Computed values

| Formula | Space group | Theory | Result |
|---|---|---|---|
| monoclinic BeCsI$_3$ | C2/m, No. 12 | r2SCAN+rVV10 | average Cs Bader charge 0.83 e; average Be Bader charge 1.62 e; average I Bader charge -0.82 e |
| tetragonal WAg$_2$S$_4$ | I-42m, No. 121 | r2SCAN+rVV10 | average Ag Bader charge 0.43 e; average W Bader charge 1.73 e; average S Bader charge -0.65 e |
| hexagonal Ir$_6$YGe$_3$Si | P-6m2, No. 187 | r²SCAN | average Y Bader charge 1.84 e; average Ir Bader charge -0.76 e; average Ge Bader charge 0.40 e; average Si Bader charge 1.49 e |
| orthorhombic ZrNa$_2$Cs$_2$Te$_4$ | C222, No. 21 | r2SCAN+rVV10 | average Cs Bader charge 0.81 e; average Na Bader charge 0.82 e; average Zr Bader charge 1.68 e; average Te Bader charge -1.23 e |
| monoclinic InRb$_2$Cs$_3$I$_6$ | C2/m, No. 12 | r2SCAN+rVV10 | average Cs Bader charge 0.81 e; average Rb Bader charge 0.82 e; average In Bader charge 0.65 e; average I Bader charge -0.79 e |
| tetragonal Pd$_{12}$NbCa$_3$ | P4/mmm, No. 123 | r²SCAN | average Ca Bader charge 1.33 e; average Nb Bader charge 1.54 e; average Pd Bader charge -0.46 e |
| cubic SnFeLa$_3$ | Pm-3m, No. 221 | r²SCAN | average La Bader charge 1.01 e; average Fe Bader charge -1.08 e; average Sn Bader charge -1.94 e |
| monoclinic Sr2CaYS4 | #10 | r²SCAN | average Sr Bader charge 1.45 e; average Ca Bader charge 1.48 e; average Y Bader charge 1.90 e; average S Bader charge -1.57 e |
| monoclinic Sm$_2$SiO$_4$Te | - | r²SCAN | average Sm Bader charge 2.14 e; average Si Bader charge 3.30 e; average O Bader charge -1.59 e; average Te Bader charge -1.22 e |
| triclinic BaAsSe$_2$F | P-1, No. 2 | r2SCAN+rVV10 | average Ba Bader charge 1.59 e; average As Bader charge 0.57 e; average Se Bader charge -0.65 e; average F Bader charge -0.85 e |
| monoclinic K2TiSb2Se6 | #12 | r2SCAN+rVV10 | average K Bader charge 0.81 e; average Ti Bader charge 1.74 e; average Sb Bader charge 1.09 e; average Se Bader charge -0.92 e |
| Au5Sb4 | I4/m | r2SCAN+rVV10 | average Au Bader charge -0.46 e; average Sb Bader charge 0.58 e |
| trigonal ThIBr | P3m1, No. 156 | r2SCAN+rVV10 | average Th Bader charge 1.34 e; average I Bader charge -0.63 e; average Br Bader charge -0.71 e |
| triclinic Ni$_2$Mn$_3$FeP$_6$O$_{24}$ | P1, No. 1 | r2SCAN+U | average Ni Bader charge 1.46 e; average Mn Bader charge 2.09 e; average Fe Bader charge 2.07 e; average P Bader charge 3.90 e; average O Bader charge -1.45 e |
| K2PtAs2 | Cmcm | r2SCAN+rVV10 | average K Bader charge 0.78 e; average Pt Bader charge -0.55 e; average As Bader charge -0.50 e |
| tetragonal PtTi$_3$O | I4/mcm, No. 140 | r²SCAN | average Ti Bader charge 1.39 e; average Pt Bader charge -2.64 e; average O Bader charge -1.53 e |